Computed values

With DFT (PBE), we obtain for a (001)-oriented D022 hafnium trialuminide surface a specific surface energy of 1.80 J m-2. With r2SCAN+rVV10, we obtain for a (100)-oriented LiAlSnSe4 surface (I-4) a specific surface energy of 0.60 J m-2. Calculations on a (110)-oriented K2NiP surface (Cmcm) with DFT (r2SCAN) yield a specific surface energy of 0.12 J m-2. Calculations on the (10-11) surface of BaPt2 (P6/mmm) with r2SCAN+rVV10 yield a specific surface energy of 1.20 J m-2. With r2SCAN+rVV10, we obtain for a (110)-oriented MgInF3 surface (Pm-3m) a specific surface energy of 0.56 J m-2. With r2SCAN+rVV10, we obtain for the (001) surface of LaNi2Si2 (I4/mmm) (no spin) a specific surface energy of 1.76 J m-2. Calculations on the (001) surface of BaIr2Al2 (P4/nmm) with DFT (PBE) yield a specific surface energy of 0.91 J m-2. Calculations on a (0001)-oriented V3B5As surface (P-3m1) with DFT (r2SCAN) yield a specific surface energy of 0.04 J m-2. Calculations on a (0001)-oriented niobium disulfide surface (P63/mmc) with DFT (PBE) yield a specific surface energy of 0.01 J m-2. With DFT (PBE), we obtain for a (111)-oriented Heusler Ni2ZrGa surface (Fm-3m) (spin polarization neglected) a specific surface energy of 1.82 J m-2. With r2SCAN+rVV10, we obtain for a (100)-oriented TlPb2Cl7 surface (C2/m) a specific surface energy of 0.20 J m-2. With DFT (PBE), we obtain for a (221)-oriented L12 TiIr3 surface (Pm-3m) a specific surface energy of 2.74 J m-2.